rutile tin dioxide, Ga_Sn–H_i, charge +1, spin 1/2, about C1 symmetry, nucleus: Sn with 6 O at 2.02 to 2.18 Å, 2.18 Å from the atom with the most spin by PBEsol on HSE06 geometries (remark: the isotropic part lacks core polarization) => isotropic ¹¹⁹Sn hyperfine coupling a 142 MHz, axial ¹¹⁹Sn hyperfine coupling b (A∥ = a + 2b) 3.65 MHz